Computed values

| Formula | Space group | Method | Remark | Formation energy [eV per atom] |
|---|---|---|---|---|
| GaGe | P4/nmm | HSE06 hybrid DFT | doubtful: it includes the strain energy of another functional's geometry | 0.27 |
| La3In2 | Immm | r2SCAN meta-GGA | - | -0.55 |